hafnium zirconate (space group Pc), complex of Hf-site Si and a missing O atom, at an O site coordinated by 2 Hf and 1 Zr (mean distance 2.11 Å), magnetic moment 0 μB in charge state +2 and 1 μB in charge state +1 | DD-r2SCAN (remark: one charge is never the lowest (negative U); such values missed their lab check) | Franck–Condon shift d_FC in charge state +2, from the geometry of charge state +1 1.30 eV | HR factor, q = +2, starting at the q = +1 geometry 43 | accepting-mode phonon energy ħΩ for charge state +2, along the +2/+1 configuration coordinate 25 meV | Franck–Condon shift d_FC in charge state +1, from the geometry of charge state +2 1.23 eV | HR factor, q = +1, starting at the q = +2 geometry 40 | accepting-mode phonon energy ħΩ for charge state +1, along the +2/+1 configuration coordinate 26 meV
Ti-site Mn at the (113) twin boundary in the C54 phase of TiSi₂, substituting on the most open Ti site, one solute atom per 0.72 nm², with a the shortest axis and c the longest | DFT-r2SCAN (remark: not checked against measurements) | impurity segregation energy with respect to a substitutional lattice site in bulk TiSi₂ (negative if bound) -0.43 eV
amorphous In-Ga-Zn oxide (In:Ga:Zn = 10:1:1), O atom (neighbours In at 2.07 Å (which has 5 O), In at 2.12 Å (6 O), In at 2.13 Å (6 O); 2.69 Å from the defect) at interstitial H (charge -1; as H on metal; nearest metals In at 1.8 Å, Ga at 2.3 Å, In at 2.9 Å, In at 2.9 Å and In at 3.7 Å) | LAK ΔSCF on r2SCAN geometries (remark: not checked against measurements; a learned potential made the glass; usually not the lowest form at this charge; without the cell's charged background, about 0.2 eV higher per unit of positive charge) | O 1s core-level binding energy shift relative to the O average in the defect-free film -0.41 eV
amorphous Ga-Zn mixed oxide with a molar Ga-to-Zn ratio of 1:1, O atom (neighbours Ga at 1.91 Å (which has 4 O), Zn at 1.92 Å (4 O), Zn at 1.98 Å (4 O), Zn at 2.17 Å (4 O); 3.84 Å from the defect) at an O vacancy (charge 0; the missing O was bonded to 2 Ga and 1 Zn; nearest metals Ga at 1.5 Å, Ga at 1.7 Å, Ga at 3.5 Å, Ga at 3.6 Å and Zn at 3.6 Å), spectral broadening 1 eV, measured ZnO peak used as the energy calibration standard | r2SCAN with a full core hole (remark: such values missed their lab check; a learned potential made the glass; includes a lasting rearrangement of the glass) | oxygen K-edge XAS onset (0.25 Mb cross-section threshold) 532.67 eV | centre of gravity of the oxygen K-edge X-ray absorption spectrum over 528–548 eV 538.57 eV | O K-edge XAS peak position (1st of 2 peaks) 536.4 eV | energy of the 2nd of 2 peaks in the O K-edge XANES 542.7 eV
reaction Ru(Me-amd)2(CO)2* → Ru(CH3NC(CH3)NCH2)(Me-amd)(CO)2* + H* on Ru/Si-terminated CsCl-type RuSi(110), Me-amd: N,N'-dimethylacetamidinate | harmonic transition-state theory on rev-vdW-DF2 (remark: this method missed its lab check on barriers; the barrier may be too low, as DFT didn't follow the whole path) | log10 of the forward rate constant in s⁻¹ at 200 °C 3.0 | log10 of the forward rate constant in s⁻¹ at 300 °C 4.5 | log10 of the forward rate constant in s⁻¹ at 400 °C 5.6 | base-10 logarithm of the per-site reverse rate constant in s⁻¹ at 300 °C and unit coverages -7.1 | log10 of the reactive sticking probability at 300 °C -6.8
wz-AlN:Be,Zr with 12.5% Be and 12.5% Zr as percentages of all cation sites, zero external stress, random alloy modelled by one Al₃₆Be₆Zr₆N₄₈ SQS | r2SCAN+rVV10 | average internal parameter u 0.3907
gas-phase formation of InH(CH₃)₂ and GeH₃CH₃ from In(CH₃)₃ and GeH₄ via ligand exchange | ωB97M-V//ωB97X-D3(BJ) | transmission coefficient κ (Eckart tunneling, highest TS, 100 °C) 1.1 | transmission coefficient κ (Eckart tunneling, highest TS, 200 °C) 1.1 | transmission coefficient κ (Eckart tunneling, highest TS, 300 °C) 1.1 | transmission coefficient κ (Eckart tunneling, highest TS, 400 °C) 1
a shorted capacitor of polar (Pca21) Hf0.5Zr0.5O2 (001) between Ti-ended TiN(111) electrodes, 8 cation planes thick, ordered alloy, rock-salt TiN strained to fit the film, single domain, polarization counted from cubic fluorite, with Sn in place of all the outermost cations at its top interface, polarized toward the top interface | r2SCAN+rVV10 (remark: not checked against measurements; an interface reacted) | normalized out-of-plane polarization P/P_bulk in the middle of the film 111 %
clean Ta(110), C atom (bonded to O and 2 C, and to Ta of the surface) of intact adsorbed acetylacetone (enol), adsorbed at an areal density of 0.81/nm² | r2SCAN ΔSCF on r2SCAN+rVV10 geometries (remark: not checked against measurements) | core-level C 1s binding-energy shift (relative to C bonded to O and 2 C in gaseous Hacac, 1.31, 1.38 and 1.49 Å from its heavy neighbours, after adding the adsorbate-free surface's work function) -2.46 eV | initial-state part of the C 1s shift (relative to C bonded to O and 2 C in gaseous Hacac, 1.31, 1.38 and 1.49 Å from its heavy neighbours, after adding the adsorbate-free surface's work function) 0.62 eV | final-state (screening) part of the C 1s shift (relative to C bonded to O and 2 C in gaseous Hacac, 1.31, 1.38 and 1.49 Å from its heavy neighbours, after adding the adsorbate-free surface's work function) -3.08 eV
TaC (space group Fm-3m), Na migration by the vacancy mechanism, on Ta's site, paired with a vacancy of Ta | PBEsol on r2SCAN geometries (remark: not checked against measurements) | vacancy–solute binding energy, positive for attraction -0.18 eV
HF adsorbed on Al/Cu-terminated η2-CuAl(001) (axes b < c < a) | RPBE//rev-vdW-DF2 (remark: the same calculation in rev-vdW-DF2 missed its lab check) | chemisorption or physisorption energy (negative if bound) -0.16 eV
a-InGaZnO (In:Ga:Zn = 2:1:3), In atom (neighbours O at 2.15, 2.16, 2.19 and 2.44 Å; nearest metal Zn at 3.03 Å; 1.8 Å from the defect) with the most spin in its sphere at an O vacancy with one H 3.0 Å away (charge 0; as H on metal; the missing O was bonded to 2 In and 2 Zn; the metals nearest to the vacant site are In at 1.8 Å, Zn at 2.1 Å, Zn at 2.1 Å, Zn at 2.5 Å and Zn at 3.4 Å) | DFT-r2SCAN (remark: not checked against measurements; a learned potential made the glass; the structure isn't a minimum in HSE06; this method's Ga and In couplings were 30 to 70% too small in two measured radicals; the isotropic part lacks core polarization; this form is never the stable one in HSE06) | A_iso(¹¹⁵In) 3031 MHz | ¹¹⁵In A-tensor principal value (smallest by absolute value) 2959 MHz | ¹¹⁵In hyperfine interaction along the principal axis of second-strongest coupling 2963 MHz | ¹¹⁵In A-tensor principal value (largest by absolute value) 3170 MHz
β-Ga2O3 (space group C2/m), F on O's site next to Li on Ga's site, charge +2, spin 3/2, on the Ga site with 4 O at a mean 1.84 Å and the O site with 4 Ga at a mean 2.01 Å, about Cs symmetry, nucleus: O with 1 Li at 1.88 Å and 2 Ga at 2.02 Å, with the most spin | DFT-HSE06 (remark: the ground state is unsure) | isotropic hyperfine interaction with the oxygen-17 nucleus -16.4 MHz | ¹⁷O anisotropic HFCC A_aniso (A∥ = A_iso + 2A_aniso) -44.6 MHz | ¹⁷O quadrupolar coupling constant C_Q -14.9 MHz | electric field gradient asymmetry parameter 0.18 | spin-up minus spin-down electron count in the atom's Voronoi cell 0.924 electrons | atomic s spin population ρ_s (PAW sphere) 0.013 electrons
Sc-Al compound ScAl (space group Pm-3m), Sc randomly substituted for Al, defect concentration 6.1 per 100 sites overall, 12% on the Al sublattice, FM starting configuration, frozen lattice, orientationally averaged, 1/ρ = 1/ρ_↑ + 1/ρ_↓ | PBEsol + Kubo-Greenwood (remark: spin mixing could raise it; relaxed without spin) | electrical resistivity in the T → 0 limit 136 μΩ cm | residual resistivity per unit defect concentration 22 μΩ cm per % of sites
hafnon (hafnium orthosilicate), complex of O-site N and O-site N, charge -1, spin 1/2, about C1 symmetry, nucleus: Hf with 2 N at 2.03 to 2.24 Å and 6 O at 2.15 to 2.36 Å, 2.24 Å from the atom with the most spin | r2SCAN on HSE06 geometries (remark: this charge is never the stable one; the isotropic part lacks core polarization) | isotropic component of the ¹⁷⁷Hf hyperfine tensor -20.3 MHz | axial part (A∥ − A_iso)/2 of the ¹⁷⁷Hf hyperfine tensor -0.62 MHz
clean monoclinic ZrO₂(-111) surface, S atom (in F3S; bonded to 3 F, and to O of the surface) of reacted SF4 (split into F3S (on O and Zr) and F (on Zr)), adsorbed at an areal density of 0.75/nm² | r2SCAN ΔSCF on r2SCAN+rVV10 geometries (remark: not checked against measurements; other products may be lower; less sure, as electrons probably drifted into a level that the hole pulls down) | S 2p3/2 chemical shift referenced to the sulfur atom bonded to 4 F in the free SF₄ molecule -2.95 eV | S 2p3/2 final-state shift (screening part only) vs. S bonded to 4 F in SF₄(g) -2.23 eV